Compound, Symmetry, System, Functional, Remark, Result
"Sr-doped m-HfO2 (P21/c), 6.25 cat% Sr, with 3.12% compensating O vacancies", -, "stress-free, one quasi-random Hf30Sr2O62 cell", r²SCAN, -, "⟨ε^S⟩, static relative permittivity 18.1; smallest principal component of the clamped static dielectric tensor 15.5; intermediate principal static κ at fixed strain 19.0; largest principal static dielectric constant at fixed strain 19.6"
non-crystalline In-Ga oxide of metal composition In:Ga = 3:1, -, "In atom (bonded to 5 O; to 6 O without the defect; 2.49 Å from the defect) at an O vacancy holding one H (charge -1; as H on metal; the missing O was bonded to 3 In and 1 Ga; nearest metals Ga at 1.6 Å, In at 2.3 Å, In at 2.6 Å, In at 3.0 Å and In at 3.6 Å)", r²SCAN, "not checked against measurements; a learned potential made the glass; it may ionize in a larger cell; metals trap two of the electrons, and in HSE06 such forms are almost never as stable as charge +1; without the cell's charged background, about 0.2 eV higher per unit of positive charge; with the core hole its sign may differ", In 1s BE shift (initial state only) vs. mean In BE of the defect-free film 0.29 eV; defect-induced initial-state shift in the In 1s binding energy of the same atom 0.24 eV
the gas-phase dissociation CF2I2 → CFI2 + F, -, -, ωB97M-V//ωB97X-D3(BJ), not checked against measurements, bond dissociation energy (BDE) at 0 K 4.78 eV
gas-phase reaction MoMe5 → MoMe4 + Me, -, -, a collision-limit estimate on ωB97M-V//PBE0-D3(BJ), not checked against measurements, log10 of an upper bound on the high-pressure rate constant in s⁻¹ at 200 °C 4.2; log10 of an upper bound on the high-pressure rate constant in s⁻¹ at 300 °C 6.6; log10 of an upper bound on the high-pressure rate constant in s⁻¹ at 400 °C 8.3
"In-Ga-Zn oxide (amorphous, 5:1:3 metal atomic ratio)", -, "O atom (bonded to 2 In and 1 Zn; to 3 In and 1 Zn without the defect; 2.76 Å from the defect) at an O vacancy (charge +2; the missing O was bonded to 3 In; nearest metals In at 2.3 Å, In at 2.6 Å, In at 2.6 Å, Zn at 2.9 Å and In at 2.9 Å)", r²SCAN, such values missed their lab check; a learned potential made the glass, nuclear quadrupole coupling constant C_Q of ¹⁷O 4.10 MHz; EFG asymmetry parameter η 0.38
rutile TiO2, -, "(111) film at -1% biaxial strain, space group C2/m, the ideal rutile cell's axes a ≤ b", PBEsol on r2SCAN+rVV10 geometries, not checked against measurements, mean Ti Born charge Z* parallel to a 6.36 e; mean Born charge of titanium in the b direction 6.36 e; mean Ti Born charge Z* parallel to the c axis 7.60 e; mean O Born charge Z* parallel to a -3.18 e; mean Born charge of oxygen in the b direction -3.18 e; mean O Born charge Z* parallel to the c axis -3.80 e
Cu (copper), "Fm-3m, cubic", "pair of substitutional magnesium (replacing copper) and interstitial carbon atoms, 108-site supercell", r²SCAN, "not checked against measurements; only an order of magnitude, with no vibrational entropy", "common logarithm of the equilibrium pair formation constant at 100 °C (pairs over the product of unbound solutes, each normalised per host atom, at infinite dilution) 2.8; common logarithm of the equilibrium pair formation constant at 400 °C (pairs over the product of unbound solutes, each normalised per host atom, at infinite dilution) 2.1"
β-trisilicon tetranitride, -, "complex of a germanium dopant on a silicon site and a silicon-site vacancy, charge -1, spin 1/2, about C1 symmetry, nucleus: N with 3 Si at 1.73 to 1.75 Å, 2.84 Å from the atom with the most spin", HSE06, -, smallest-magnitude principal value of the ¹⁴N hyperfine tensor 1.57 MHz; nitrogen-14 hyperfine interaction tensor eigenvalue with the middle absolute value 1.66 MHz; largest-magnitude principal value of the ¹⁴N hyperfine tensor 5.56 MHz; core-polarization contribution to the ¹⁴N isotropic hyperfine coupling constant -1.14 MHz
the reaction NH2* → NH* + H* on Mo(111), -, -, harmonic transition-state theory on rev-vdW-DF2, this method missed its lab check on barriers, "log10 of the forward rate constant in s⁻¹ at 200 °C 4.3; log10 of the forward rate constant in s⁻¹ at 300 °C 5.8; log10 of the forward rate constant in s⁻¹ at 400 °C 6.8; log10 of the site-normalized backward rate constant in s⁻¹ at unit coverages, 300 °C 2.2"
o-hafnium(IV) oxide, "Pca21, orthorhombic", "tungsten interstitial, with the pure elements as reservoirs", r2SCAN with HSE06 band edges, a lower state may be missing; not checked against measurements, formation energy for E_F in the middle of the band gap 6.49 eV; equilibrium charge state for a mid-gap Fermi level 2 e
bare GaN(10-10), -, "etch step Br2(g) → Br (on 1 Ga) + Br (on 1 N) (Br2 breaking its Br-Br bond), 0.99 nm² cell", rev-vdW-DF2//r2SCAN+rVV10, not checked against measurements, pre-reaction adsorption energy (negative = favorable) -1.30 eV; reaction energy from separated reactants to product -1.88 eV
"amorphous SiO2 with 4.1 OH per nm², carrying the product of O-H* + RuCpEt(CO)2 → O-Ru(C5H5)(CO)2* + C2H6", -, "reaction Ru(C5H5)(CO)2* + H2 → RuH(C5H5)(CO)2* + H* (with that H on an atom that held the fragment, and then RuC7H6O2 leaves to the gas), 1.45 nm² cell, gas at 10 Pa", transition-state theory on r2SCAN+rVV10, not checked against measurements; an upper limit; one patch of a glass that a learned potential made; the precursor's own reaction is doubtful; the slab has a lower form, "base-10 logarithm of the per-site net rate in s⁻¹ at 150 °C, assuming no competing reactions -9.7; base-10 logarithm of the per-site net rate in s⁻¹ at 250 °C, assuming no competing reactions -7.1; base-10 logarithm of the per-site net rate in s⁻¹ at 350 °C, assuming no competing reactions -5.4; base-10 logarithm of the per-site net rate in s⁻¹ at 450 °C, assuming no competing reactions -4.1"
cubic diamond (carbon), -, "substitutional oxygen impurity, charge -1, 1 unpaired electron, no free-carrier scattering", PBEsol (partly with r2SCAN force constants) + T-matrix and Boltzmann transport, "the same calculation in r2SCAN missed its lab check on dopants that give free carriers; leaves out scattering by the defect's spin or reorientation; rough, as its spin state depends on the k-points", κ_lat(300 K) at a defect concentration of 1×10¹⁷ cm⁻³ 2300 W m⁻¹ K⁻¹; κ_L at 300 K with 1 × 10¹⁸ defects/cm³ 2170 W m⁻¹ K⁻¹; phononic thermal conductivity at 300 K with 1 × 10¹⁹ defects per cubic centimetre 1550 W m⁻¹ K⁻¹; 300 K lattice thermal conductivity at a defect density of 1E20 cm-3 660 W m⁻¹ K⁻¹; lattice thermal conductivity at 300 K for a defect concentration of 1 × 10²¹ cm⁻³ 237 W m⁻¹ K⁻¹
CH4 adsorbed on Si-terminated tetragonal WSi2(112), -, -, rev-vdW-DF2, -, r(C–H) within the adsorbate 1.10 Å
non-crystalline Ga-Zn oxide of metal composition Ga:Zn = 1:5, -, "O atom (neighbours Ga at 1.84 Å (which has 4 O), Zn at 1.87 Å (3 O), Zn at 1.94 Å (4 O); 2.41 Å from the defect) at an O vacancy (charge +2; the missing O was bonded to 1 Ga and 3 Zn; nearest metals Zn at 2.1 Å, Zn at 2.2 Å, Zn at 2.3 Å, Ga at 2.4 Å and Zn at 3.5 Å)", r2SCAN ΔSCF, "not checked against measurements; a learned potential made the glass; includes a lasting rearrangement of the glass; without the cell's charged background, about 0.2 eV higher per unit of positive charge", oxygen 1s core-level binding energy minus its mean value in the film without defects 0.41 eV
a free-standing (10-10) film of 6 cation layers cut from wurtzite (P63mc) AlN, -, "2×1 cell, with 2 H2O taken up on each face per 31 Å² cell", r2SCAN+rVV10, the same calculation in HSE06 missed its lab check; sensitive to the arrangement of H; the k-mesh can miss a band edge, average bulk-referenced IP of the two surfaces 7.06 eV
hydrogenated amorphous silicon-carbon alloy (a-SiC:H) with 42 at.% H (model composition Si40C44H60), -, "reaction Si-H + NH3 → Si-NH2 + H2 of one molecule with one Si-H bond, at one 1.49 Å bond picked as typical, with the attacked Si bonded to 1 H, 2 C and 1 Si, and the leaving H to 1 Si", r2SCAN+rVV10, not checked against measurements; the glass is a bond-switching model, pre-reaction complex (PRC) formation energy from the free gas molecule and the empty glass host -0.14 eV
aqueous species In(C3H3O4)(H2O)5²⁺, -, "octahedral, singlet, ligand bound by 1 carboxyl O, protonated at carboxyl O; ligand, in any protonation state: malonate", B3LYP-D4/C-PCM with no outer waters, -, highest harmonic frequency 3797 cm⁻¹
bare Co(0001) surface relative to amorphous HfO2 with 6.7 OH nm⁻², -, "initial uptake of tetrakis(dimethylamido)hafnium after the inhibitor 3-hexyne (100 Pa; a layer with a one-molecule gap in each cell wherever it stays), precursor at 10 Pa", transition-state theory on rev-vdW-DF2//r2SCAN+rVV10 (no better than guessing on published processes), "this method missed its lab check on sticking probabilities; first steps on ideal surfaces, not a film's selectivity; one patch of a glass that a learned potential made; this approach missed its lab check on selectivity; uptake on Co(0001) is rough", log10[uptake rate on Co(0001) / uptake rate on HfO2] at 150 °C -12.9; log10[uptake rate on Co(0001) / uptake rate on HfO2] at 250 °C -12.2; log10[uptake rate on Co(0001) / uptake rate on HfO2] at 350 °C -11.5
amorphous In-Ga-Zn oxide (In:Ga:Zn = 10:1:1), -, "In atom (with a share of the trapped electrons; neighbours O at 2.14, 2.14, 2.15 and 2.16 Å; nearest metal In at 3.13 Å; 1.84 Å from the defect) at an O vacancy (charge 0; the missing O was bonded to 3 In; nearest metals In at 1.8 Å, In at 2.3 Å, In at 2.3 Å, In at 3.1 Å and In at 3.6 Å)", r2SCAN ΔSCF, not checked against measurements; a learned potential made the glass; it may ionize in a larger cell, indium 3d core-level binding energy minus its mean value in the film without defects -0.69 eV
gaseous V(iPr)Cl3, -, name: trichloro(isopropyl)vanadium, PBE0-D3(BJ)//ωB97X-D3(BJ), not checked against measurements, first vertical ionization energy 8.61 eV; adiabatic ionization energy (rearranged cation) 8.19 eV; VEA 2.65 eV; EA (adiabatic) 3.15 eV; anion vertical detachment energy 3.57 eV
α-Al2O3, R-3c, "Y on Al's site, charge +1, spin 1/2, about C1 symmetry, nucleus: Al with 6 O at 1.84 to 1.96 Å, 1.94 Å from the atom with the most spin", HSE06, the isotropic part lacks core polarization, smallest-magnitude principal value of the ²⁷Al hyperfine tensor -12.3 MHz; intermediate-magnitude principal value of the ²⁷Al hyperfine tensor -17.2 MHz; largest-magnitude principal component of A(²⁷Al) -17.4 MHz
Si(100)(2×1) with H–Si–Si–H dimers after replacement of H by Cl to a coverage of 3.4 × 10¹⁴ atoms/cm², -, "recoil ejection of SiCl from the surface, kick along the outward normal to the group SiCl as a whole, which has 3 Si-Si bonds to the surface and whose Si lies 1.96 Å below the highest atom, 1.18 nm² cell at 0 K", r²SCAN, Bader's method divides the host's own bonds unreliably, Bader effective charge of the struck silicon atom before momentum transfer 0.63 e; mean Bader charge ⟨q_Si⟩ of its bonding partners before the recoil 0.25 e
hexagonal lanthanum sesquioxide, "P-3m1, trigonal", "carbon dopant on an oxygen site, charge -1, spin 1/2, on the O site with 6 La at a mean 2.73 Å, about D3d symmetry, nucleus: La with 6 O at 2.39 to 2.78 Å and 1 C at 2.73 Å, 2.73 Å from the atom with the most spin, mean of 6 alike", PBEsol on HSE06 geometries, the isotropic part lacks core polarization, isotropic hyperfine constant a_iso of ¹³⁹La 37.0 MHz; anisotropic ¹³⁹La hyperfine coupling constant b (A∥ = a + 2b) 15.6 MHz
MgCp2 adsorbed on bare Co(0001), -, "coverage 1.19 per nm², intact", rev-vdW-DF2, "the same calculation in r2SCAN+rVV10 missed its lab check; partly dissociated, with a bond stretched by over 18%; at best metastable, as a reacted form is lower in r2SCAN+rVV10", "electronic adsorption energy ΔE_ads, exothermic negative -1.42 eV"
gas-phase reaction CH3C(O)OH + cyclo[OSiH2OSiH2OSiH2OSiH2] → CH3C(O)OSiH2OSiH2OSiH2OSiH2OH, -, second reactant: a molecular model of a siloxane ring of four Si; surface modeled: silica, r2SCAN-D4//ωB97X-D3(BJ), not checked against measurements, ΔH_rxn at 298 K -9.4 kJ/mol
AlH3(N(CH3)3) on Ru(0001), -, -, RPBE//rev-vdW-DF2, the same calculation in rev-vdW-DF2 missed its lab check on binding energies, harmonic Gibbs free energy of adsorption at 10 Pa and 200 °C -1.68 eV; harmonic Gibbs free energy of adsorption at 10 Pa and 300 °C -1.41 eV; harmonic Gibbs free energy of adsorption at 10 Pa and 400 °C -1.15 eV
clean amorphous InGaZnO4 surface, -, "O atom (bonded to N) of intact adsorbed N2O, coverage 0.86 per nm²", HSE06 ΔSCF on r2SCAN+rVV10 geometries, "its lab check passed, but had no case like this; one small patch, and a learned potential made the glass; less sure, as electrons probably drifted into a level that the hole pulls down", BE(O 1s) relative to E_vac of the surface prior to adsorption (single-line experimental calibration) 541.73 eV; O 1s core-level shift with respect to the substrate line 5.68 eV
Si–N bond cleavage by aqueous HF2⁻ in the silicon nitride cluster model SiF3-NH2, -, "3 further explicit waters, etchant at 1 mol/L, associative path", r2SCAN-D4/SMD//B3LYP-D4, "this method missed its lab check; another path, with a much lower barrier, may be taken instead; ωB97M-V's Si-N barriers are far below those from measured etch rates", Gibbs free energy of activation ΔG‡ at 25 °C for the greatest climb from the reactants or any previously reached minimum 49.5 kJ/mol; log10 of the Eyring rate constant per bond (s⁻¹) at 25 °C and 1 M etchant 4.1
gas-phase dissociative attachment (e + GeF(OH) → OH + GeF⁻), -, -, CCSD(T)//ωB97X-D3(BJ), not checked against measurements, 0 K thermochemical limit for the reaction 3.69 eV
Ta, Im-3m, off-center F on Ta's site, RPBE + defect scattering theory, -, residual resistivity per atomic percent in the dilute limit 6.86 μΩ cm per at.%
pair of neutral Rh and Ir atoms in vacuum, -, "lowest electronic state found, head-on collision, by centre-of-mass energy", scalar-relativistic ωB97M-V, "not checked against measurements; lacks spin-orbit coupling, which matters here", closest-approach distance at 1 eV 1.805 Å; closest-approach distance at 3 eV 1.732 Å; closest-approach distance at 10 eV 1.595 Å; closest-approach distance at 30 eV 1.409 Å; closest-approach distance at 100 eV 1.177 Å